First-principles data

ordered Hf0.25Ti0.75Se2 (P-3m1) / optPBE-vdW / E_form -1.20 eV atom⁻¹
ordered Ru2Si0.25Ge0.75 (Pm) / PET-OMat-S (machine-learned potential) / v_t (polycrystal) 2.946 km s⁻¹ / Debye temperature derived from elastic moduli 409.5 K
I6 Pb5 S2 (C2/m), 2D sheet, 1 layer / HSE / theoretical minimum direct band gap 3.073 eV / hole effective mass (harmonic mean over directions) 1.661 m0; vs lab value: bulk I6 Pb5 S2 (C2/m): optical gap 2.0 eV (approximate value, reflection spectra)
Al3 Ga2 Ru1 Sc3 (P31m), Sn_Ga center, 1 in 6 / GGA-PBEsol / density of states within about 0.4 eV of the Fermi energy 0.510 states/eV per atom
CdGaAsS (R3m), (11-20) surface, 16.2 Å film / MS-B86bl / ionization energy 5.27 eV
Au8ZnAl2 (P-1), (001) surface, 6.6 Å film / GGA-PBEsol / specific surface energy 1.01 J m-2
Ir4 Ru1 Y5 (101) surface (P4/mmm), 13.3 Å film / GGA-PBEsol (remark: doubtful) / density of states within about 0.2 eV of the Fermi energy 0.556 states/eV per atom
TiCrAl6 (P4/mmm) / GGA-PBEsol / lattice parameter along the a axis 3.786 Å / lattice constant c 8.274 Å
Ge5 Sn1 (P-3m1), Vac_Ge^{0} center (site 5 of 5), 36-atom cell / r²SCAN / mean radial displacement of the defect's first coordination shell (positive outward) -0.303 Å / largest displacement magnitude among host-lattice atoms 0.509 Å
Ir1 Ru4 (R-3m), Vac_Ir^{0} center, 35-atom cell, Ru-rich / r²SCAN / ΔE_f 2.75 eV
GeSi7 (R3m), neutral Si-on-Ge antisite (site 1 of 2), 48-atom cell, Ge-rich / DFT-LDA (remark: doubtful: it includes the strain energy of another functional's geometry) / ΔE_f -0.03 eV
GeSb2Te4 (R3m), Cd substituting for Sb (site 1 of 2), 1 in 8 / rVV10 (remark: doubtful) / energy of substitution -0.25 eV
Sc5Si3 (P63/mcm), As substituting for Sc (8-fold site), 1 in 20 / GGA-PBEsol / energy of substitution 1.60 eV
TiO2-II (Pbcn), (110) surface, 3.5 Å film / r2SCAN+rVV10 / specific surface energy 1.00 J m-2; vs lab value: TiO2 (rutile, P42/mnm): mean surface energy 2.2 J/m² (surface enthalpy)
C12 Mg7 Re1 (P1), middle pair / HSE / theoretical electronic gap between occupied and empty levels 0.000 eV
Al4 Ni3 Ru2 Ti1, (110) slab, about 8 Å thick, with Si for the outermost Al / HSE12s / theoretical band gap 0.00 eV
Ca2 In1 Pt2 (C2/c) / optB88-vdW / density of states within about 0.2 eV of the Fermi energy 0.377 states/eV per atom
Ca1 Hf1 P4 Y2 (P2/m), Vac_Ca^{0} center, 32-atom cell / GGA-PBEsol / density of states within about 0.4 eV of the Fermi energy 0.304 states/eV per atom
Sc2Rh4ZnIn (C2/m) / r²SCAN / density of states within about 0.4 eV of the Fermi energy 0.330 states/eV per atom
SnSi3CGe3 (Amm2), (010) surface, 16.5 Å film / HSE (remark: doubtful: it includes the strain energy of another functional's geometry) / specific surface energy 0.42 J m-2
Co1 O12 Te4 Zn3 (P-1) / HSE / v_t (polycrystal) 2.662 km s⁻¹ / Debye temperature derived from elastic moduli 381.7 K
Mo5Ru8Co (Cm), W substituting for Mo (next to 8 Mo and 4 Ru), 1 in 15 / HSE / density of states within about 0.4 eV of the Fermi energy 0.739 states/eV per atom
C1 Ge1 Si2 (Pmn2_1) / r2SCAN+rVV10 (remark: doubtful: it includes the strain energy of another functional's geometry) / energy relative to the composition-weighted average of CSi3 and CGe3 in their Pmmn forms 9.914 meV/atom
Au2 In1 La1 (11-20) surface (P6_3/mmc), 12.0 Å film / AM05 (remark: doubtful: it includes the strain energy of another functional's geometry) / specific surface energy 1.07 J m-2